Simulation summary

PBEsol predicts that TiGeO4 (I-4m2) (-3.6% biaxial strain in the (110) plane, other dimensions held) has a calculated E_gap of 2.49 eV.

r2SCANh gives ordered Cs0.5Na0.5TaO3 (Fm-3m, cubic) a calculated E_gap of 3.29 eV.